{"formula": "anatase-phase TiO2 with 1 Ti replaced by Gd and 1 O replaced by F in a cell of 16 formula units", "case": "lowest arrangement found, stress-free, space group Pm", "xc": "r²SCAN+rVV10", "remark": "not checked against measurements; functionals give different space groups", "average bond length at the Ti sites [angstrom]": 1.942, "d_min of Ti bonds [angstrom]": 1.832, "CN_eff(Ti)": 5.8, "largest titanium shift from the ideal position [angstrom]": 0.21, "average bond length at the Gd sites [angstrom]": 2.218, "d_min of Gd bonds [angstrom]": 2.135}